Simulation summary

crystal & case & theory & remark & result \\
\hline
methylated amorphous SiO2 (a model of SiOCH), with 2.8 Si-CH3 and 1.4 OH per nm² & reaction [C5H9N2]* + RuO4 → [C5H9N2]O2RuO2* at a full inhibitor layer of 1,3-dimethylimidazol-2-ylidene (bound by IMe + H* → C5H9N2*; 0.7 per nm²), 1.45 nm² cell, gas at 10 Pa & transition-state theory on HSE06-D3(BJ)//r2SCAN+rVV10 & not checked against measurements; a product has no bond to the surface, and might desorb; an unconfirmed saddle; one patch of a glass that a learned potential made; the slab may have a lower form; with estimated vibrations & log10 of the reverse rate constant in s⁻¹ at 250 °C -5.6 \\
amorphous InGaZnO4 of low density (4.75 g/cm³) & O atom (bonded to 1 Ga and 2 Zn; 3.84 Å from the defect) at interstitial H (charge +1; as a hydroxyl; nearest metals Ga at 2.4 Å, Ga at 2.6 Å, Zn at 2.7 Å, Zn at 2.9 Å and In at 3.2 Å) & HSE06 on r2SCAN geometries & such values missed their lab check; a learned potential made the glass & NQCC C_Q for ¹⁷O 4.00 MHz \\
pristine (-111) facet of m-HfO₂ & C atom (bonded to H and 2 C; one of 5 alike) of intact adsorbed aniline, surface coverage 0.76 nm⁻² & HSE06 ΔSCF on r2SCAN+rVV10 geometries & not checked against measurements & core-level C 1s binding-energy shift (relative to C bonded to H and 2 C in gaseous aniline, 1.39 and 1.40 Å from its heavy neighbours) 0.15 eV \\